First-principles data

NiPdO3 (P21/c) by DFT (r2SCAN) -> heat of formation -0.78 eV atom⁻¹
hexagonal tricopper phosphide (#194) by r²SCAN+rVV10 -> heat of formation 0.02 eV atom⁻¹; vs measured: Cu3P (P63cm): formation enthalpy = -152.3 kJ/mol, or -0.3946 eV/atom (298 K)